Calculated properties

AM05 run on TiSnS₄ (P222₁) (remark: doubtful: it includes the strain energy of another functional's geometry) finished: formation energy per atom = -0.61 eV per atom
DFT (r2SCAN) run on MgSiAs₂ (Pna2₁) finished: static dielectric constant = 10.7
DFT (LDA) run on chalcopyrite CdSnAs₂, +1.6% biaxial strain in the (110) plane finished: elastic strain energy = 4.673 meV atom⁻¹, direction-averaged in-plane stress σip (positive for tension) = 1.694 GPa
DFT-PBEsol run on Sc₈Zr₂ZnHg (I4/mmm), +2% uniaxial strain along [110], other dimensions held finished: lowest zone-centre optic mode frequency (negative when imaginary) = 58.87 1/cm
DFT-PBEsol run on CaAg₂Se₂ (I4/mmm) finished: mean atomic volume = 21.5 Å^3/atom
DFT (LDA) run on ZrTiCuIn (P4mm) (remark: doubtful: it includes the strain energy of another functional's geometry) finished: formation energy per atom = -0.21 eV per atom
DFT-PBEsol run on SnGeSeTe (Pm) finished: formation energy per atom = -0.25 eV per atom
PET-OMAD-S (machine-learned potential) run on BAl₆P₆As (R3m) finished: formation energy per atom = -0.40 eV per atom